Relaxed structures from a DFT study of Al on Zn's site at the threading mixed (a+c) dislocation in ZnO (P63mc)

They can include metastable forms and reference structures, such as a clean host or a free molecule. Learned potentials proposed many of the starting structures, and made any amorphous part.

The defect in the dipole's cell (AlO336Zn335), relaxed in r2SCAN:
672
Lattice="19.4025 -19.5811 2.2742 19.1206 19.5811 -3.3933 0 0 10.4225" pbc="T T T"
O 21.906 9.3 -1.961
O 17.099 12.112 -2.026
O 23.557 12.127 -1.985
O 15.588 15.007 -1.976
O 20.347 12.107 -1.935
O 18.886 14.922 -1.832
O 22.129 14.929 -1.821
Zn 28.347 7.518 -1.699
Zn 13.818 10.284 -1.677
Zn 26.739 10.255 -1.587
O 17.647 17.729 -1.616
O 20.863 17.718 -1.61
Zn 15.46 13.078 -1.484
Zn 25.159 7.492 -1.403
Zn 17.024 10.214 -1.441
Zn 23.519 10.264 -1.381
Zn 25.185 13.059 -1.397
Zn 26.894 4.756 -1.335
Zn 18.698 7.418 -1.321
Zn 21.958 7.456 -1.281
Zn 20.282 10.23 -1.335
Zn 18.712 13.02 -1.311
Zn 21.959 13.042 -1.285
Zn 17.245 15.826 -1.195
Zn 20.525 4.665 -1.111
Zn 23.756 4.68 -1.144
Zn 20.511 15.826 -1.133
Zn 35.721 0.911 -0.984
Zn 32.512 1.297 -0.973
Zn 28.896 2.095 -1.039
Zn 25.74 1.913 -0.894
Zn 19.268 18.621 -0.896
Zn 19.354 1.904 -0.831
Zn 22.551 1.9 -0.837
Zn 30.66 -0.555 -0.726
O 33.012 4.837 -0.583
Zn 24.523 -0.892 -0.525
Zn 27.697 -0.829 -0.543
O 8.446 1.941 -0.524
O 11.648 1.887 -0.542
Zn 34.633 3.736 -0.398
O 7.215 4.705 -0.295
Zn 26.582 -3.666 -0.183
Zn 13.008 0.562 -0.229
O 31.697 -4.403 -0.146
O 10.548 4.624 -0.137
O 9.028 7.476 -0.095
Zn 29.87 -3.566 0.012
Zn 3.64 0.915 0.024
Zn 6.841 0.932 0.005
Zn 10.024 0.879 -0.009
O 29.972 4.813 -0.043
O 10.696 10.317 0.042
Zn 28.383 -6.438 0.139
Zn 17.03 -3.742 0.15
Zn 5.582 3.731 0.239
O 12.308 7.384 0.154
Zn 8.831 3.714 0.297
O 13.958 4.403 0.34
O 28.308 7.523 0.259
O 13.871 10.306 0.319
Zn 7.364 6.539 0.426
O 26.682 10.285 0.383
Zn 31.62 -6.334 0.451
Zn 12.125 3.575 0.503
Zn 31.684 4.011 0.458
O 15.477 7.361 0.471
O 17.06 10.232 0.548
O 15.507 13.114 0.507
O 26.924 4.717 0.626
Zn 10.596 6.468 0.591
O 25.145 7.482 0.565
O 20.287 10.244 0.645
O 23.494 10.281 0.593
O 25.129 13.109 0.578
Zn 15.579 -6.571 0.699
O 12.35 -4.72 0.654
O 33.827 -1.723 0.692
Zn 29.992 6.664 0.714
O 18.728 7.405 0.665
O 21.964 7.445 0.696
O 18.722 13.059 0.673
O 21.936 13.082 0.692
O 10.745 -7.485 0.827
O 17.256 4.548 0.765
O 23.778 4.647 0.831
Zn 12.234 9.278 0.779
O 17.264 15.892 0.796
Zn 33.322 -3.652 0.872
O 28.968 2.018 0.927
O 20.549 4.622 0.874
Zn 13.828 6.325 0.923
Zn 28.35 9.388 0.869
Zn 13.801 12.195 0.945
O 20.491 15.884 0.85
Zn 14.005 -9.347 0.972
O 35.738 1.006 1.003
O 32.558 1.366 0.997
Zn 14.051 -3.905 1.057
O 22.591 1.85 1.145
O 25.799 1.864 1.081
Zn 26.795 6.61 1.132
Zn 15.403 9.264 1.057
Zn 25.13 9.355 1.148
O 19.231 18.689 1.084
O 7.596 -7.474 1.203
Zn 12.427 -6.579 1.242
O 9.294 -4.688 1.221
O 30.618 -0.561 1.215
O 16.166 1.715 1.172
O 19.379 1.831 1.155
Zn 28.563 3.888 1.224
Zn 17.08 6.471 1.242
Zn 18.659 9.297 1.24
Zn 17.069 12.102 1.193
Zn 15.57 14.945 1.229
Zn 15.584 3.625 1.345
Zn 23.59 6.541 1.33
Zn 21.912 9.327 1.274
Zn 20.334 12.105 1.295
Zn 23.565 12.132 1.253
Zn 10.821 -9.324 1.445
O 27.72 -0.903 1.428
Zn 35.503 -0.918 1.41
Zn 20.352 6.525 1.368
Zn 18.87 14.89 1.39
Zn 22.116 14.908 1.411
O 6.197 -4.639 1.474
O 11.322 -1.948 1.516
O 14.915 -1.389 1.545
O 21.349 -0.958 1.487
O 24.557 -0.949 1.454
Zn 18.907 3.728 1.543
Zn 25.403 3.754 1.483
O 18.122 -1.021 1.552
Zn 32.504 -0.617 1.581
Zn 22.178 3.741 1.573
O 34.522 3.868 1.565
Zn 17.637 17.666 1.612
Zn 20.843 17.679 1.617
Zn 9.249 -6.568 1.722
O 4.955 -1.835 1.748
O 8.158 -1.824 1.656
O 12.965 0.587 1.728
Zn 10.945 -3.836 1.773
O 23.361 -3.746 1.774
O 26.628 -3.735 1.809
Zn 27.462 1.021 1.774
Zn 30.689 1.512 1.771
Zn 34.218 1.956 1.832
O 20.142 -3.754 1.859
Zn 17.823 0.906 1.917
Zn 20.997 0.949 1.888
Zn 24.211 0.955 1.853
O 20.134 -14.892 2.046
O 23.349 -14.885 1.957
O 21.91 -6.542 2.032
O 25.153 -6.53 1.997
O 29.956 -3.648 2.017
O 3.66 0.96 2.006
O 6.868 0.983 1.985
O 10.042 0.954 1.964
O 21.9 -12.114 2.119
O 25.145 -12.097 2.078
O 23.572 -9.323 2.098
O 26.834 -9.3 2.132
O 28.423 -6.475 2.127
O 16.97 -3.88 2.112
Zn 7.817 -3.712 2.093
Zn 29.382 -1.735 2.149
Zn 14.851 0.63 2.094
O 20.347 -9.338 2.219
O 18.703 -6.583 2.235
Zn 4.623 -3.722 2.228
Zn 22.966 -1.849 2.2
Zn 26.168 -1.834 2.192
O 5.603 3.779 2.224
Zn 19.829 -18.692 2.344
O 16.992 -14.831 2.276
O 18.699 -12.09 2.311
Zn 19.768 -1.854 2.266
Zn 13.039 -1.445 2.335
Zn 9.817 -0.97 2.342
O 31.383 3.667 2.271
O 8.872 3.781 2.288
Zn 16.583 -1.97 2.369
Zn 6.577 -0.919 2.425
O 7.383 6.578 2.409
Zn 21.765 -15.883 2.548
O 17.131 -9.315 2.507
O 31.679 -6.329 2.454
Zn 21.774 -4.641 2.522
Zn 24.993 -4.624 2.484
Zn 3.355 -0.937 2.473
O 12.207 3.675 2.507
Zn 28.281 -4.554 2.6
O 10.637 6.504 2.579
Zn 18.591 -15.908 2.686
Zn 23.537 -13.059 2.678
O 15.515 -12.045 2.663
Zn 25.204 -10.235 2.728
Zn 23.544 -7.44 2.672
Zn 26.781 -7.407 2.703
O 15.494 -6.542 2.665
Zn 18.638 -4.684 2.711
Zn 11.726 1.743 2.676
Zn 2.062 1.852 2.735
Zn 5.271 1.883 2.7
Zn 8.483 1.876 2.708
Zn 33.066 4.635 2.674
O 29.887 6.483 2.655
Zn 20.33 -13.079 2.79
Zn 21.987 -10.265 2.778
Zn 28.441 -10.229 2.823
Zn 20.358 -7.466 2.801
O 12.277 9.281 2.776
O 28.281 9.295 2.834
O 13.927 -9.3 2.937
Zn 30.031 -7.361 2.899
O 13.852 -3.663 2.914
O 33.401 -3.572 2.878
Zn 7.232 4.675 2.93
O 13.883 6.323 2.927
O 13.858 12.192 2.947
Zn 18.791 -10.251 2.984
Zn 31.587 -4.416 3.033
Zn 17.166 -13.04 3.059
Zn 17.177 -7.452 3.107
Zn 10.531 4.581 3.074
O 26.728 6.528 3.098
Zn 9.005 7.47 3.123
O 15.446 9.246 3.053
O 25.092 9.316 3.117
O 12.34 -12.04 3.165
O 12.336 -6.503 3.21
Zn 15.509 -4.652 3.207
O 28.414 3.732 3.185
O 17.117 6.431 3.232
O 18.681 9.278 3.225
O 17.104 12.107 3.185
O 23.557 12.127 3.226
O 15.609 14.988 3.234
O 20.352 6.48 3.349
O 23.555 6.485 3.305
O 21.905 9.301 3.251
Zn 10.654 10.319 3.256
O 20.348 12.109 3.276
Zn 15.616 -10.216 3.35
O 10.742 -9.281 3.41
O 35.461 -0.85 3.386
O 15.649 3.545 3.352
Zn 30.146 4.67 3.402
Zn 12.243 7.373 3.362
O 18.888 14.926 3.379
O 22.13 14.931 3.39
O 18.914 3.659 3.534
O 25.316 3.665 3.458
Zn 13.843 4.402 3.52
Zn 28.403 7.466 3.511
Zn 13.818 10.282 3.533
Zn 14.049 -12.936 3.56
Zn 14.013 -7.453 3.578
O 32.457 -0.56 3.551
O 22.139 3.668 3.555
Zn 26.745 10.243 3.624
O 17.636 17.741 3.599
O 20.859 17.722 3.601
O 9.167 -6.504 3.69
O 10.805 -3.704 3.736
O 30.56 1.299 3.726
Zn 15.415 7.352 3.683
Zn 15.465 13.063 3.733
Zn 12.427 -10.193 3.816
O 24.139 0.868 3.834
O 27.349 0.906 3.764
O 34.197 2.098 3.809
Zn 25.166 7.489 3.806
Zn 17.025 10.21 3.772
Zn 23.52 10.263 3.83
Zn 25.188 13.056 3.815
Zn 12.516 -4.665 3.903
Zn 33.828 -1.865 3.854
O 17.781 0.832 3.894
O 20.949 0.868 3.868
Zn 26.906 4.745 3.873
Zn 18.698 7.417 3.89
Zn 21.958 7.458 3.93
Zn 20.282 10.231 3.876
Zn 18.713 13.022 3.899
Zn 21.96 13.043 3.926
Zn 17.213 4.603 3.973
Zn 17.25 15.832 4.019
Zn 10.847 -7.438 4.074
O 7.731 -3.635 4.065
O 14.771 0.575 4.054
Zn 20.521 4.665 4.098
Zn 23.747 4.683 4.067
Zn 20.513 15.828 4.079
O 4.571 -3.66 4.206
O 19.716 -1.932 4.245
O 22.919 -1.92 4.18
O 26.127 -1.916 4.174
O 29.307 -1.886 4.151
Zn 35.714 0.911 4.242
Zn 32.487 1.334 4.232
Zn 28.868 2.079 4.188
O 19.841 -18.635 4.327
O 16.584 -2.101 4.346
O 12.954 -1.317 4.298
O 9.727 -0.88 4.329
Zn 25.74 1.914 4.296
Zn 19.265 18.624 4.317
O 6.506 -0.846 4.406
Zn 30.678 -0.58 4.394
Zn 16.148 1.853 4.382
Zn 19.352 1.903 4.379
Zn 22.55 1.902 4.371
O 21.766 -15.834 4.529
Zn 7.637 -7.457 4.45
Zn 9.328 -4.714 4.469
O 21.71 -4.689 4.497
O 24.961 -4.668 4.469
O 3.304 -0.873 4.453
O 23.514 -7.451 4.649
O 28.287 -4.604 4.6
O 32.84 4.742 4.623
O 18.56 -15.838 4.664
O 23.533 -13.023 4.657
O 25.203 -10.218 4.709
O 26.79 -7.415 4.691
O 18.535 -4.753 4.678
Zn 6.193 -4.657 4.714
Zn 21.324 -0.891 4.714
Zn 24.523 -0.891 4.683
Zn 27.696 -0.844 4.66
O 2.008 1.909 4.714
O 5.225 1.938 4.68
O 8.445 1.942 4.688
O 11.649 1.888 4.669
O 20.3 -13.041 4.765
O 21.955 -10.249 4.752
O 28.469 -10.213 4.813
O 20.29 -7.484 4.77
Zn 11.243 -2.069 4.759
Zn 14.885 -1.303 4.778
Zn 18.104 -0.912 4.774
Zn 34.562 3.781 4.81
O 30.084 -7.363 4.901
Zn 8.121 -1.873 4.887
O 7.212 4.705 4.916
O 17.097 -13.004 5.026
O 18.726 -10.248 4.953
Zn 23.335 -3.687 5
Zn 26.579 -3.675 5.027
Zn 4.928 -1.87 4.978
Zn 13.009 0.563 4.984
Zn 18.267 -17.739 5.104
O 17.072 -7.506 5.074
O 31.694 -4.413 5.064
Zn 20.138 -3.678 5.092
O 10.547 4.624 5.074
O 9.027 7.475 5.116
Zn 23.389 -14.915 5.191
Zn 25.134 -6.487 5.227
O 15.345 -4.771 5.163
Zn 29.866 -3.575 5.218
Zn 3.638 0.917 5.237
Zn 6.84 0.933 5.217
Zn 10.024 0.88 5.203
Zn 20.196 -14.932 5.288
Zn 25.154 -12.099 5.309
O 15.511 -10.271 5.316
Zn 23.58 -9.298 5.333
Zn 21.915 -6.492 5.268
Zn 28.381 -6.444 5.349
O 10.696 10.317 5.253
Zn 21.937 -12.119 5.358
Zn 26.816 -9.282 5.358
Zn 17.028 -3.744 5.362
O 29.998 4.671 5.355
O 12.307 7.385 5.366
Zn 17.073 -14.894 5.527
O 13.899 -13.054 5.513
Zn 20.382 -9.317 5.462
O 13.896 -7.521 5.542
Zn 18.735 -6.534 5.481
Zn 5.579 3.733 5.451
Zn 8.83 3.715 5.509
O 28.337 7.48 5.487
O 13.871 10.306 5.53
Zn 18.763 -12.11 5.553
O 13.957 4.404 5.551
Zn 7.362 6.54 5.638
O 26.689 10.273 5.594
Zn 31.617 -6.343 5.662
Zn 12.124 3.575 5.715
O 15.475 7.362 5.682
O 15.503 13.123 5.723
O 12.323 -10.281 5.779
Zn 17.189 -9.338 5.754
O 26.876 4.701 5.846
Zn 10.595 6.468 5.802
O 25.142 7.481 5.775
O 17.058 10.236 5.761
O 23.495 10.28 5.805
O 25.133 13.104 5.789
Zn 15.592 -12.126 5.928
Zn 15.579 -6.577 5.913
O 12.346 -4.731 5.864
O 33.84 -1.749 5.861
Zn 31.642 3.728 5.851
Zn 29.994 6.544 5.904
O 18.725 7.407 5.877
O 21.96 7.447 5.908
O 20.286 10.245 5.856
O 18.721 13.059 5.883
O 21.936 13.081 5.904
O 10.746 -7.499 6.038
O 17.252 4.549 5.976
O 23.752 4.649 6.044
Zn 12.234 9.277 5.991
O 17.26 15.891 6.008
Zn 33.34 -3.7 6.05
O 32.338 1.855 6.143
O 20.537 4.624 6.084
Zn 13.828 6.326 6.134
Zn 28.358 9.359 6.055
O 20.49 15.884 6.062
Zn 14.012 -9.354 6.187
O 35.657 1.028 6.238
O 28.914 1.938 6.178
Zn 13.801 12.194 6.158
Zn 14.049 -3.921 6.267
O 25.767 1.856 6.282
Zn 26.789 6.597 6.326
Zn 15.402 9.265 6.269
O 19.231 18.688 6.295
Zn 12.437 -12.112 6.43
O 7.598 -7.482 6.417
O 9.295 -4.694 6.433
O 30.666 -0.628 6.379
O 16.163 1.716 6.383
O 19.373 1.831 6.366
O 22.577 1.849 6.355
Zn 28.505 3.821 6.355
Zn 25.131 9.353 6.359
Zn 17.066 12.107 6.405
Zn 15.555 14.958 6.443
Zn 12.426 -6.59 6.454
Zn 17.078 6.472 6.453
Zn 23.586 6.543 6.54
Zn 18.657 9.299 6.452
Zn 21.911 9.328 6.485
Zn 20.333 12.106 6.506
Zn 23.565 12.132 6.464
O 27.723 -0.929 6.642
Zn 35.487 -0.912 6.621
Zn 15.581 3.625 6.556
Zn 20.349 6.526 6.579
Zn 18.868 14.89 6.602
Zn 22.115 14.908 6.622
Zn 10.83 -9.343 6.653
O 6.197 -4.641 6.686
O 11.322 -1.952 6.728
O 21.348 -0.961 6.698
O 24.557 -0.954 6.666
Zn 25.361 3.741 6.687
O 14.917 -1.384 6.758
O 18.122 -1.023 6.763
Zn 18.899 3.727 6.756
Zn 22.158 3.739 6.785
O 34.491 3.931 6.779
Zn 17.64 17.665 6.822
Zn 20.844 17.678 6.83
Zn 9.253 -6.576 6.933
O 8.158 -1.826 6.867
Zn 32.449 -0.971 6.869
O 12.963 0.586 6.939
Zn 10.945 -3.841 6.984
O 23.36 -3.75 6.985
O 26.628 -3.748 7.021
O 4.954 -1.835 6.959
Zn 27.385 0.978 6.988
Zn 30.595 1.296 6.962
Zn 34.13 2.008 7.01
O 18.202 -17.671 7.083
O 20.139 -3.758 7.071
Zn 17.818 0.905 7.128
Zn 20.986 0.945 7.099
Zn 24.186 0.946 7.063
O 23.343 -14.885 7.169
O 21.907 -6.545 7.243
O 25.151 -6.536 7.209
O 29.96 -3.65 7.226
O 3.65 0.962 7.219
O 6.865 0.983 7.197
O 10.04 0.953 7.175
O 20.119 -14.893 7.261
O 21.893 -12.116 7.331
O 25.142 -12.098 7.29
O 23.568 -9.326 7.31
O 26.833 -9.302 7.343
O 28.424 -6.48 7.338
O 16.967 -3.883 7.324
Zn 7.819 -3.715 7.304
Zn 14.848 0.631 7.306
O 20.34 -9.341 7.431
O 18.695 -6.59 7.447
Zn 4.625 -3.723 7.44
Zn 22.962 -1.854 7.41
Zn 26.158 -1.855 7.401
Zn 29.361 -1.758 7.37
O 5.6 3.779 7.435
O 16.957 -14.828 7.494
O 18.684 -12.093 7.521
Zn 19.766 -1.857 7.477
Zn 13.041 -1.45 7.546
O 8.871 3.78 7.499
Zn 19.827 -18.692 7.558
Zn 16.582 -1.972 7.58
Zn 9.818 -0.971 7.553
Zn 6.578 -0.92 7.637
O 7.383 6.578 7.621
O 17.112 -9.33 7.721
O 31.68 -6.328 7.666
Zn 21.771 -4.644 7.733
Zn 24.99 -4.632 7.697
Zn 3.354 -0.937 7.685
O 12.207 3.675 7.719
Zn 21.756 -15.88 7.761
Zn 28.282 -4.561 7.813
O 31.307 3.995 7.789
O 10.637 6.504 7.79
Zn 18.566 -15.902 7.896
Zn 23.532 -13.058 7.89
O 15.472 -12.082 7.889
Zn 25.202 -10.236 7.939
Zn 23.54 -7.443 7.883
Zn 26.781 -7.41 7.915
O 15.488 -6.547 7.877
Zn 18.634 -4.69 7.921
Zn 11.725 1.743 7.887
Zn 2.046 1.852 7.944
Zn 5.266 1.882 7.91
Zn 8.481 1.875 7.919
Zn 33.093 4.761 7.889
O 29.849 6.442 7.938
Zn 20.32 -13.078 8
Zn 21.983 -10.266 7.989
Zn 28.441 -10.229 8.035
Zn 20.354 -7.469 8.012
O 12.277 9.282 7.987
O 28.277 9.317 8.027
Zn 30.032 -7.362 8.113
O 13.849 -3.665 8.121
O 33.393 -3.544 8.066
Zn 7.23 4.675 8.14
O 13.883 6.323 8.138
Zn 18.783 -10.253 8.194
O 13.915 -9.31 8.151
O 13.856 12.194 8.159
Zn 17.151 -13.037 8.275
Zn 17.168 -7.464 8.316
Zn 31.594 -4.418 8.25
Zn 10.531 4.581 8.285
O 26.718 6.529 8.298
Zn 9.005 7.471 8.335
O 15.446 9.247 8.265
O 25.093 9.317 8.33
O 12.301 -12.061 8.391
O 12.334 -6.505 8.421
Zn 15.506 -4.656 8.42
O 28.511 3.842 8.365
O 17.117 6.431 8.443
O 18.68 9.279 8.436
O 23.555 6.482 8.516
Zn 10.655 10.323 8.467
Zn 15.594 -10.244 8.558
O 10.742 -9.284 8.617
O 35.456 -0.856 8.596
O 15.65 3.546 8.563
Al 29.991 4.79 8.596
O 20.352 6.479 8.56
Zn 12.244 7.374 8.574
Zn 13.982 -13.03 8.726
O 18.918 3.66 8.747
O 25.339 3.662 8.669
Zn 13.843 4.403 8.732
Zn 14.007 -7.463 8.79
O 32.428 -0.611 8.752
O 22.147 3.668 8.769
O 9.167 -6.507 8.9
O 10.805 -3.706 8.948
O 30.593 1.307 8.921
Zn 15.415 7.353 8.894
Zn 12.415 -10.218 9.024
O 24.147 0.871 9.047
O 27.372 0.941 8.978
O 34.191 2.093 8.986
Zn 12.516 -4.668 9.114
Zn 33.849 -1.865 9.137
O 17.782 0.833 9.105
O 20.952 0.869 9.079
Zn 17.215 4.603 9.185
Zn 10.846 -7.445 9.284
O 7.731 -3.637 9.276
O 14.771 0.577 9.266
O 4.573 -3.663 9.418
O 22.921 -1.919 9.39
O 26.134 -1.904 9.381
O 29.31 -1.871 9.359
O 19.814 -18.629 9.543
O 19.718 -1.929 9.456
O 12.955 -1.318 9.509
O 9.728 -0.881 9.54
O 16.586 -2.098 9.557
O 6.507 -0.847 9.617
Zn 16.149 1.854 9.593
O 21.76 -15.835 9.74
Zn 7.64 -7.467 9.658
Zn 9.328 -4.718 9.679
O 21.713 -4.687 9.708
O 24.966 -4.662 9.681
O 3.305 -0.875 9.664
O 28.291 -4.596 9.811
O 18.547 -15.835 9.872
O 23.534 -13.023 9.868
O 25.205 -10.217 9.92
O 23.518 -7.448 9.861
O 26.793 -7.412 9.902
Zn 6.194 -4.661 9.925
O 18.539 -4.748 9.888
Zn 21.326 -0.89 9.926
O 2.011 1.908 9.923
O 5.227 1.937 9.89
O 20.301 -13.04 9.974
O 21.958 -10.248 9.963
O 28.47 -10.212 10.024
O 20.293 -7.48 9.981
Zn 11.244 -2.071 9.969
Zn 14.887 -1.301 9.987
Zn 18.106 -0.91 9.985
O 30.086 -7.359 10.113
Zn 8.122 -1.875 10.097
O 17.106 -12.989 10.24
O 18.731 -10.241 10.163
Zn 23.337 -3.685 10.213
Zn 4.929 -1.872 10.189
Zn 18.229 -17.734 10.307
O 17.076 -7.491 10.283
Zn 20.141 -3.675 10.303
Zn 23.385 -14.916 10.401
Zn 25.136 -6.483 10.439
O 15.344 -4.763 10.375
Zn 20.188 -14.933 10.496
Zn 25.154 -12.099 10.52
O 15.517 -10.235 10.522
Zn 23.582 -9.297 10.544
Zn 21.918 -6.489 10.479
Zn 21.938 -12.119 10.568
Zn 26.818 -9.279 10.569
Zn 17.072 -14.881 10.734
O 13.904 -12.963 10.692
Zn 20.387 -9.313 10.673
Zn 18.741 -6.527 10.691
Zn 18.773 -12.102 10.768
O 13.894 -7.512 10.754
O 12.306 -10.266 10.992
Zn 17.198 -9.321 10.963
Zn 15.607 -12.088 11.119
Zn 12.435 -12.088 11.631
O 18.208 -17.669 12.284
